Ni3V2O8 (space group Cmce), Ga substituting for V, 1 in 4 by DFT (PBEsol) → energy of substitution 3.53 eV
In2GeSTe2 (space group Fmm2) by DFT (r2SCAN) → calculated bandgap 0.00 eV
intermetallic Ti2Ni2AlBi (space group I-42d), (110) facet, film thickness 10.3 Å by SOGGA → E_surf 1.97 J m⁻²
MgCd5Hg2Se8 (space group Cm) by DFT (r2SCAN) → mean atomic volume 28.7 Å³ per atom